Calculated properties

ordered Sc<sub>0.5</sub>In<sub>0.5</sub>N (space group #166), -2% (0001) biaxial strain | DFT (PBE) (remark: doubtful) | strain energy E<sub>s</sub>: 13.62 meV atom⁻¹
Cu<sub>3</sub>Pt<sub>2</sub>Co<sub>3</sub> (space group #99), [001], [110] shear strain component = +5.4% | EAM (force field) | strain energy E<sub>s</sub>: 9.075 meV atom⁻¹ | τ: 4.567 GPa
alpha-LiGaO2 (space group R-3m), +1.2% uniaxial strain along [11-20] | DFT (PBEsol) | strain energy E<sub>s</sub>: 0.988 meV atom⁻¹ | σ<sub>uniaxial</sub> (tensile > 0): 3.275 GPa
Mo<sub>3</sub>WTa<sub>4</sub>N<sub>8</sub> (space group #12), +2.25% (010) biaxial strain | PET-OMat-S (machine-learned potential) | strain energy E<sub>s</sub>: 22.05 meV atom⁻¹ | average in-plane stress (tensile positive): 14.74 GPa
In2Sb2Se3Te3 (space group Imm2), -3% uniaxial strain along [001], other dimensions held | PET-MAD-S 1.6 (machine-learned potential) | strain energy E<sub>s</sub>: 5.270 meV atom⁻¹ | σ<sub>uniaxial</sub> (tensile > 0): -2.081 GPa
NbTaLi<sub>2</sub>O<sub>6</sub> (space group #146), +1.6% strain along the [11-20] axis, no transverse cell relaxation | PET-MAD-S 1.6 (machine-learned potential) | strain energy E<sub>s</sub>: 1.724 meV atom⁻¹ | σ<sub>uniaxial</sub> (tensile > 0): 3.209 GPa
Mo<sub>3</sub>WS<sub>2</sub>Se<sub>6</sub> (space group #8), -1.5% (100) biaxial strain | PET-MAD-S 1.6+D3(BJ) (machine-learned potential) | strain energy E<sub>s</sub>: 6.725 meV atom⁻¹ | average in-plane stress (tensile positive): -3.546 GPa
BST50 (space group #225), -4.5% uniaxial strain parallel to [111] | PET-OMat-S (machine-learned potential) | strain energy E<sub>s</sub>: 23.94 meV atom⁻¹ | σ<sub>uniaxial</sub> (tensile > 0): -13.63 GPa
ordered CdSe<sub>0.5</sub>S<sub>0.5</sub> (space group #115), +0.75% (001) biaxial strain | DFT (PBE) | strain energy E<sub>s</sub>: 0.357 meV atom⁻¹ | average in-plane stress (tensile positive): 0.329 GPa
TiZrBa<sub>2</sub>O<sub>6</sub> (space group #123), +2.4% strain along the [001] axis, no transverse cell relaxation | DFT (PBEsol) | strain energy E<sub>s</sub>: 7.038 meV atom⁻¹ | σ<sub>uniaxial</sub> (tensile > 0): 6.782 GPa
InGaZnO4 (space group R3m), -0.75% biaxial strain in the (0001) plane | r2SCAN meta-GGA | strain energy E<sub>s</sub>: 1.154 meV atom⁻¹ | average in-plane stress (tensile positive): -2.206 GPa
Zn<sub>4</sub>CdS<sub>4</sub>Se (space group #160), [1-100], [0001] shear strain component = +2.25% | PET-OMat-S (machine-learned potential) | strain energy E<sub>s</sub>: 0.875 meV atom⁻¹ | τ: 0.559 GPa
MoSTe (space group #160), -2.4% (0001) biaxial strain | rev-vdW-DF2 | strain energy E<sub>s</sub>: 16.47 meV atom⁻¹ | average in-plane stress (tensile positive): -5.248 GPa
ordered Hg<sub>0.5</sub>Zn<sub>0.5</sub>S (space group #186), +2.4% strain along the [11-20] axis, no transverse cell relaxation | WC | strain energy E<sub>s</sub>: 3.243 meV atom⁻¹ | σ<sub>uniaxial</sub> (tensile > 0): 1.906 GPa
ordered InGa0.5Al0.5O3 (space group P-6m2, no. 187), +1% (0001) biaxial strain | r2SCAN meta-GGA | strain energy E<sub>s</sub>: 2.143 meV atom⁻¹ | average in-plane stress (tensile positive): 3.105 GPa
ordered Hf<sub>0.5</sub>Ti<sub>0.5</sub>O<sub>2</sub> (space group #47), [001], [100] shear strain component = +6.75% | PET-OMat-S (machine-learned potential) | strain energy E<sub>s</sub>: 16.87 meV atom⁻¹ | τ: 6.781 GPa